PET-OMat-S (machine-learned potential) gives Zr3WSe6 (R-3) a lowest optical phonon at the zone centre (negative if imaginary) of 91.94 cm⁻¹.
PET-OMat-S (machine-learned potential) predicts that In5N2As3 (R3m) has a lowest optical phonon at the zone centre (negative if imaginary) of 29.66 cm⁻¹.
DFT-PBEsol gives Sc3Sb2Se (Immm) a lowest optical phonon at the zone centre (negative if imaginary) of 58.85 cm⁻¹.
DFT-PBEsol predicts that half-Heusler MgCuSb (F-43m) ((001) in-plane biaxial strain of +3%) has a lowest optical phonon at the zone centre (negative if imaginary) of 148.0 cm⁻¹.
PET-OMat-S (machine-learned potential) predicts that Bi2SbS4 (Imma) has a lowest optical phonon at the zone centre (negative if imaginary) of -157.3 cm⁻¹.
SevenNet-l3i5 (machine-learned potential) predicts that Ni6Al5Si (Cmmm) has a lowest optical phonon at the zone centre (negative if imaginary) of 75.75 cm⁻¹.
PET-OMat-S (machine-learned potential) predicts that ScBN2 (P3m1) has a lowest optical phonon at the zone centre (negative if imaginary) of -53.19 cm⁻¹.
rVV10 predicts that NiTeMoO6 (P2_12_12) (remark: not the ground state) has a lowest optical phonon at the zone centre (negative if imaginary) of 59.26 cm⁻¹.